{"compound": "Rh₂Sb", "space_group": "Pnma", "system": "r2SCAN-relaxed structure, b < a < c", "method": "LAK", "areal ballistic conductance for transport normal to the (111) plane [×10¹⁵ S/m²]": 0.358}
{"compound": "Ti₂Rh₆B", "space_group": "Fm3̄m", "system": "DFT-r2SCAN optimised crystal structure", "method": "DFT-HSE06", "areal ballistic conductance for transport normal to the (001) plane [×10¹⁵ S/m²]": 0.630, "areal ballistic conductance for transport normal to the (110) plane [×10¹⁵ S/m²]": 0.623, "areal ballistic conductance for transport normal to the (111) plane [×10¹⁵ S/m²]": 0.640}
{"compound": "WP₂ (tungsten diphosphide)", "space_group": "Cmc2₁", "system": "at the r2SCAN equilibrium geometry, lattice constants ordered a < c < b", "method": "r²SCAN+SOC", "areal ballistic conductance for transport normal to the (001) plane [×10¹⁵ S/m²]": 0.211, "areal ballistic conductance for transport normal to the (100) plane [×10¹⁵ S/m²]": 0.192, "areal ballistic conductance for transport normal to the (010) plane [×10¹⁵ S/m²]": 0.111, "areal ballistic conductance for transport normal to the (110) plane [×10¹⁵ S/m²]": 0.188, "areal ballistic conductance for transport normal to the (101) plane [×10¹⁵ S/m²]": 0.191, "areal ballistic conductance for transport normal to the (011) plane [×10¹⁵ S/m²]": 0.205}
{"compound": "PdBi₂", "space_group": "I4/mmm", "system": "DFT-r2SCAN optimised crystal structure", "method": "r²SCAN+SOC", "remark": "without dispersion, so weakly bound layers or chains may lie too far apart; the lattice has imaginary phonons at 295 K in one or more functionals", "areal ballistic conductance for transport normal to the (001) plane [×10¹⁵ S/m²]": 0.388, "areal ballistic conductance for transport normal to the (100) plane [×10¹⁵ S/m²]": 0.479, "areal ballistic conductance for transport normal to the (110) plane [×10¹⁵ S/m²]": 0.517, "areal ballistic conductance for transport normal to the (101) plane [×10¹⁵ S/m²]": 0.483, "areal ballistic conductance for transport normal to the (111) plane [×10¹⁵ S/m²]": 0.517}
{"compound": "ε-NiIn", "space_group": "P6/mmm", "system": "r2SCAN structure", "method": "LAK", "areal ballistic conductance for transport normal to the (0001) plane [×10¹⁵ S/m²]": 0.904, "areal ballistic conductance for transport normal to the (101̄0) plane [×10¹⁵ S/m²]": 0.300, "areal ballistic conductance for transport normal to the (112̄0) plane [×10¹⁵ S/m²]": 0.300, "areal ballistic conductance for transport normal to the (101̄1) plane [×10¹⁵ S/m²]": 0.696}
{"compound": "NbPtSi", "space_group": "Pnma", "system": "r2SCAN structure, axes b < a < c", "method": "DFT-r2SCAN", "areal ballistic conductance for transport normal to the (001) plane [×10¹⁵ S/m²]": 0.413, "areal ballistic conductance for transport normal to the (100) plane [×10¹⁵ S/m²]": 0.329, "areal ballistic conductance for transport normal to the (010) plane [×10¹⁵ S/m²]": 0.418, "areal ballistic conductance for transport normal to the (110) plane [×10¹⁵ S/m²]": 0.389, "areal ballistic conductance for transport normal to the (101) plane [×10¹⁵ S/m²]": 0.370, "areal ballistic conductance for transport normal to the (011) plane [×10¹⁵ S/m²]": 0.398}
{"compound": "Ru₄Al₃B₂", "space_group": "P4/mmm", "system": "DFT-r2SCAN optimised crystal structure", "method": "DFT-r2SCAN", "areal ballistic conductance for transport normal to the (001) plane [×10¹⁵ S/m²]": 0.445, "areal ballistic conductance for transport normal to the (100) plane [×10¹⁵ S/m²]": 0.261, "areal ballistic conductance for transport normal to the (110) plane [×10¹⁵ S/m²]": 0.269, "areal ballistic conductance for transport normal to the (101) plane [×10¹⁵ S/m²]": 0.431, "areal ballistic conductance for transport normal to the (111) plane [×10¹⁵ S/m²]": 0.419}
{"compound": "NiAs-type IrSn", "method": "r²SCAN (VASP)", "remark": "not checked against measurements", "areal ballistic conductance for transport normal to the (0001) plane [×10¹⁵ S/m²]": 0.603, "areal ballistic conductance for transport normal to the (101̄0) plane [×10¹⁵ S/m²]": 0.722, "areal ballistic conductance for transport normal to the (112̄0) plane [×10¹⁵ S/m²]": 0.711, "areal ballistic conductance for transport normal to the (101̄1) plane [×10¹⁵ S/m²]": 0.675, "average Sharvin conductance per unit area over all plane orientations [×10¹⁵ S/m²]": 0.667}
{"compound": "BaPd4B", "space_group": "Pnma", "system": "r2SCAN structure, axes b < a < c", "method": "DFT-PBEsol", "areal ballistic conductance for transport normal to the (001) plane [×10¹⁵ S/m²]": 0.170, "areal ballistic conductance for transport normal to the (100) plane [×10¹⁵ S/m²]": 0.349, "areal ballistic conductance for transport normal to the (010) plane [×10¹⁵ S/m²]": 0.236, "areal ballistic conductance for transport normal to the (110) plane [×10¹⁵ S/m²]": 0.285, "areal ballistic conductance for transport normal to the (101) plane [×10¹⁵ S/m²]": 0.319, "areal ballistic conductance for transport normal to the (011) plane [×10¹⁵ S/m²]": 0.227}
{"compound": "tetragonal Ni₁₂P₅", "system": "DFT-r2SCAN optimised crystal structure", "method": "DFT-PBEsol", "areal ballistic conductance for transport normal to the (001) plane [×10¹⁵ S/m²]": 0.566, "areal ballistic conductance for transport normal to the (100) plane [×10¹⁵ S/m²]": 0.429, "areal ballistic conductance for transport normal to the (110) plane [×10¹⁵ S/m²]": 0.406, "areal ballistic conductance for transport normal to the (101) plane [×10¹⁵ S/m²]": 0.556, "areal ballistic conductance for transport normal to the (111) plane [×10¹⁵ S/m²]": 0.542}
{"compound": "NbNiAs₂", "space_group": "Pnma", "system": "r2SCAN-relaxed structure, b < a < c", "method": "DFT-HSE06", "areal ballistic conductance for transport normal to the (111) plane [×10¹⁵ S/m²]": 0.302}
{"compound": "Ni₃CdN", "space_group": "Pm3̄m", "system": "DFT-r2SCAN optimised crystal structure", "method": "LAK", "areal ballistic conductance for transport normal to the (001) plane [×10¹⁵ S/m²]": 0.564, "areal ballistic conductance for transport normal to the (110) plane [×10¹⁵ S/m²]": 0.566, "areal ballistic conductance for transport normal to the (111) plane [×10¹⁵ S/m²]": 0.563}
{"compound": "fluorite-type PtGa₂", "method": "DFT-HSE06", "remark": "not checked against measurements", "areal ballistic conductance for transport normal to the (001) plane [×10¹⁵ S/m²]": 0.942, "areal ballistic conductance for transport normal to the (110) plane [×10¹⁵ S/m²]": 0.895, "areal ballistic conductance for transport normal to the (111) plane [×10¹⁵ S/m²]": 0.941, "average Sharvin conductance per unit area over all plane orientations [×10¹⁵ S/m²]": 0.925}
{"compound": "L12 Al3Lu", "space_group": "Pm-3m", "method": "DFT-r2SCAN", "remark": "not checked against measurements", "areal ballistic conductance for transport normal to the (001) plane [×10¹⁵ S/m²]": 0.575, "areal ballistic conductance for transport normal to the (110) plane [×10¹⁵ S/m²]": 0.569, "areal ballistic conductance for transport normal to the (111) plane [×10¹⁵ S/m²]": 0.544, "average Sharvin conductance per unit area over all plane orientations [×10¹⁵ S/m²]": 0.566}
{"compound": "HfAg", "space_group": "P4/nmm", "system": "r2SCAN structure", "method": "LAK", "areal ballistic conductance for transport normal to the (001) plane [×10¹⁵ S/m²]": 0.377, "areal ballistic conductance for transport normal to the (100) plane [×10¹⁵ S/m²]": 0.573, "areal ballistic conductance for transport normal to the (110) plane [×10¹⁵ S/m²]": 0.552, "areal ballistic conductance for transport normal to the (101) plane [×10¹⁵ S/m²]": 0.544, "areal ballistic conductance for transport normal to the (111) plane [×10¹⁵ S/m²]": 0.538}
{"compound": "tetragonal hafnium dihydride", "system": "DFT-r2SCAN optimised crystal structure", "method": "DFT-PBEsol", "areal ballistic conductance for transport normal to the (001) plane [×10¹⁵ S/m²]": 0.419, "areal ballistic conductance for transport normal to the (100) plane [×10¹⁵ S/m²]": 0.407, "areal ballistic conductance for transport normal to the (110) plane [×10¹⁵ S/m²]": 0.392, "areal ballistic conductance for transport normal to the (101) plane [×10¹⁵ S/m²]": 0.411, "areal ballistic conductance for transport normal to the (111) plane [×10¹⁵ S/m²]": 0.405}
{"compound": "NaAuGe", "space_group": "Imm2", "system": "r2SCAN-optimized geometry with lattice parameters a < b < c", "method": "DFT-PBEsol", "areal ballistic conductance for transport normal to the (111) plane [×10¹⁵ S/m²]": 0.437}
{"compound": "MgIn₃", "space_group": "Pm3̄m", "method": "DFT-HSE06", "remark": "not checked against measurements", "areal ballistic conductance for transport normal to the (001) plane [×10¹⁵ S/m²]": 0.789, "areal ballistic conductance for transport normal to the (110) plane [×10¹⁵ S/m²]": 0.802, "areal ballistic conductance for transport normal to the (111) plane [×10¹⁵ S/m²]": 0.785, "average Sharvin conductance per unit area over all plane orientations [×10¹⁵ S/m²]": 0.794}
{"compound": "SrPd₂P₂", "space_group": "I4/mmm", "system": "DFT-r2SCAN optimised crystal structure", "method": "r²SCAN+SOC", "areal ballistic conductance for transport normal to the (001) plane [×10¹⁵ S/m²]": 0.629, "areal ballistic conductance for transport normal to the (100) plane [×10¹⁵ S/m²]": 0.476, "areal ballistic conductance for transport normal to the (110) plane [×10¹⁵ S/m²]": 0.480, "areal ballistic conductance for transport normal to the (101) plane [×10¹⁵ S/m²]": 0.513, "areal ballistic conductance for transport normal to the (111) plane [×10¹⁵ S/m²]": 0.495}
{"compound": "Y₃Pt₂Ga₉", "space_group": "Immm", "system": "r2SCAN-optimized geometry with lattice parameters a < b < c", "method": "DFT-HSE06", "areal ballistic conductance for transport normal to the (111) plane [×10¹⁵ S/m²]": 0.412}
{"compound": "YRh₅", "space_group": "P6/mmm", "method": "TASK", "remark": "not checked against measurements; the lattice has imaginary phonons at 295 K in one or more functionals", "areal ballistic conductance for transport normal to the (0001) plane [×10¹⁵ S/m²]": 1.13, "areal ballistic conductance for transport normal to the (101̄0) plane [×10¹⁵ S/m²]": 0.853, "areal ballistic conductance for transport normal to the (112̄0) plane [×10¹⁵ S/m²]": 0.887, "areal ballistic conductance for transport normal to the (101̄1) plane [×10¹⁵ S/m²]": 1.10, "average Sharvin conductance per unit area over all plane orientations [×10¹⁵ S/m²]": 1.02}
{"compound": "Cs", "space_group": "Im-3m", "system": "r2SCAN structure", "method": "DFT-PBEsol", "areal ballistic conductance for transport normal to the (001) plane [×10¹⁵ S/m²]": 0.241, "areal ballistic conductance for transport normal to the (110) plane [×10¹⁵ S/m²]": 0.235, "areal ballistic conductance for transport normal to the (111) plane [×10¹⁵ S/m²]": 0.246}
{"compound": "B19 MoIr", "space_group": "Pmma", "method": "DFT-PBEsol", "remark": "not checked against measurements", "areal ballistic conductance for transport normal to the (111) plane [×10¹⁵ S/m²]": 1.16, "average Sharvin conductance per unit area over all plane orientations [×10¹⁵ S/m²]": 1.11}
{"compound": "CaPdPb", "space_group": "Pnma", "system": "r2SCAN-relaxed structure, b < a < c", "method": "DFT-PBEsol", "areal ballistic conductance for transport normal to the (111) plane [×10¹⁵ S/m²]": 0.388}